RbNbS2 (space group P-6m2) was studied in DFT-PBEsol (remark: doubtful), where its static relative permittivity equals 12.
tetragonal NbPtSi2 (space group P4/nmm) was studied in PBEsol+SOC, where its DOS within ~0.2 eV of EF equals 0.503 states/eV per atom.
Within BLYP, orthorhombic NiPt3 (space group Pmmm) (fixed NiCu3 cell) (remark: doubtful) is found to have a mean magnitude of the group velocity on the Fermi surface of 3.613 10⁵ m/s.
Within DFT-r2SCAN, tetragonal Nb3RuMo4 (space group P4/mmm) is found to have a minimum optical phonon frequency ω_min at the Γ point (imaginary modes negative) of 65.22 cm^-1.